Calculated properties

compound	case	functional	remark	zirconium 3d5/2 core-electron binding energy shift (ΔCEBE) from the same level in the substrate [eV]
hydroxylated monoclinic ZrO2(-111), with 4.5 bridging OH per nm²	surface Zr atom (bonded to 6 O, and to O of the adsorbate; 1.6 Å below the adsorbate-free surface's top heavy atom) beside intact adsorbed butanal, coverage 0.75 per nm²	HSE06 ΔSCF on r²SCAN+rVV10 geometries	its lab check passed, but had no case like this; a bond of the surface opens; less sure for a transition metal in a compound	-0.06